Calculated properties

Crystal	Symmetry	System	Functional	Remark	Result
Mg2CdZn5O8	Cm	-0.5% biaxial strain in the (001) plane	DFT-LDA	-	harmonic mean of the directional hole effective masses 0.776 mₑ; strain energy per atom 0.270 meV per atom; mean in-plane stress σ∥ (positive = tensile) -0.738 GPa
Rb2S3	Cmc21	on the lattice of K2S3	GGA-PBEsol	doubtful	harmonic mean of the directional hole effective masses 1.928 mₑ
InAlO3	C2/m	-	optB88-vdW	doubtful	harmonic mean of the directional hole effective masses 0.899 mₑ
BaSrTi2O6	P4/mmm	-2.4% uniaxial strain along [110], other dimensions held	GGA-PBEsol	doubtful	harmonic mean of the directional hole effective masses 1.136 mₑ
Hf3TiO8	Immm	+0.75% biaxial strain in the (001) plane	GGA-PBE	-	harmonic mean of the directional hole effective masses 1.954 mₑ
SnSi2O6	C222	-	AM05	doubtful	harmonic mean of the directional hole effective masses 2.027 mₑ
In3GaS6	R3	+3% biaxial strain in the (0001) plane	revTPSS	doubtful: the gap is so narrow that the bands may be inverted	harmonic mean of the directional hole effective masses 0.731 mₑ
CdZnGeO4	Imma	on the lattice of CdZnSnO4	GGA-PBEsol	-	harmonic mean of the directional hole effective masses 1.165 mₑ
SiO2	Fd-3m	at 3 GPa	GGA-PBE	doubtful	harmonic mean of the directional hole effective masses 1.566 mₑ
InAl2GaP3Sb	P1	-	GGA-PBEsol	-	harmonic mean of the directional hole effective masses 0.225 mₑ
TiSi2C3	P3m1	-	DFT-LDA	doubtful	harmonic mean of the directional hole effective masses 0.805 mₑ
Tl9Sb2AsS9	P3m1	+3% biaxial strain in the (11-20) plane	GGA-PBE	doubtful	harmonic mean of the directional hole effective masses 1.631 mₑ
Pb2HfTiS6	Pmm2	-	r²SCAN	doubtful	harmonic mean of the directional hole effective masses 0.593 mₑ
Sn3SSe5	P3m1	-	PW91	-	harmonic mean of the directional hole effective masses 0.710 mₑ
ordered Hf0.25Ti0.75O2	Cm	+3.6% biaxial strain in the (001) plane	GGA-PBEsol	-	harmonic mean of the directional hole effective masses 1.410 mₑ; mean in-plane stress σ∥ (positive = tensile) 8.764 GPa
KScZr2O6	P4/mmm	-	GGA-PBEsol	doubtful	harmonic mean of the directional hole effective masses 1.217 mₑ
K2Sn2AsSb	P3m1	+2% uniaxial strain along [1-100]	PW91	doubtful: the gap is so narrow that the bands may be inverted	harmonic mean of the directional hole effective masses 0.336 mₑ
Mg2InAlO5	P63/mmc	-	r²SCAN	doubtful	harmonic mean of the directional hole effective masses 2.310 mₑ
NaLiNb2O6	R3	+3% uniaxial strain along [0001], other dimensions held	DFT-LDA	-	harmonic mean of the directional hole effective masses 2.916 mₑ
ordered SnS1.6Se0.4	P3m1	-	PBE+D3(BJ)	-	harmonic mean of the directional hole effective masses 0.575 mₑ
HgMg2Te3	P3m1	-	PBE+D4	-	harmonic mean of the directional hole effective masses 0.163 mₑ
Ge2Sc2S2Te3	Cm	-	r²SCAN	-	harmonic mean of the directional hole effective masses 0.356 mₑ
Mo4S5Se3	Cm	-3.6% biaxial strain in the (100) plane	PBE+D3(BJ)	-	harmonic mean of the directional hole effective masses 1.101 mₑ; strain energy per atom 41.53 meV per atom; mean in-plane stress σ∥ (positive = tensile) -10.61 GPa
BaSrZr2O6	Imm2	at 20 GPa	GGA-PBEsol	doubtful	harmonic mean of the directional hole effective masses 0.803 mₑ